## Ru2Al3 (I4/mmm), Ge migration by the vacancy mechanism, on Al's site, paired with a vacancy of Al
RPBE on r2SCAN geometries results
remark: not checked against measurements; an upper bound; activation energies built on it missed their lab check
activation energy for migration within the (001) plane: 0.87 eV
upper bound on the migration barrier for three-dimensional diffusion: 3.08 eV
E_saddle,max (solute hops) − E_min (solute–vacancy pair): 0.81 eV

## MoSi2 (No. 139), Hf diffusion by exchange with a vacancy, substituting for Mo, as a complex with a vacant Mo site
RPBE on r2SCAN geometries results
remark: not checked against measurements; an upper bound; activation energies built on it missed their lab check
activation energy for migration within the (001) plane: 5.67 eV
upper bound on the migration barrier for three-dimensional diffusion: 8.24 eV
E_saddle,max (solute hops) − E_min (solute–vacancy pair): 3.87 eV